DFT results

Hg3 Mo1 O4 in P2/c; r2SCAN; high-frequency dielectric constant ε<sub>∞</sub>: 6.02
orthorhombic ZnGeN2 in Pna21, temperature: 300; Boltzmann equation in r2SCAN; average lattice thermal conductivity at 300 K from the Boltzmann transport equation with r2SCAN: 63.74 W/m-K; lattice thermal conductivity along the least conductive direction at 300 K (r2SCAN): 61.7 W/m-K; κ<sub>ph</sub> anisotropy ratio (max/min, 300 K, r2SCAN-BTE): 1.08; average phonon broadening relative to mode frequency at 300 K from the BTE with the r2SCAN functional: 0.72 %; off-diagonal share of the lattice thermal conductivity at 300 K from r2SCAN Boltzmann transport: 0.32 %
La3 N4 Ru1 S1 in Pnma, (111) slab; r2SCAN; surface energy γ: 0.9 J/m^2
O8 Sn3 Zr1 in Pmmm; r2SCAN; net magnetic moment μ: 0.0 μB/atom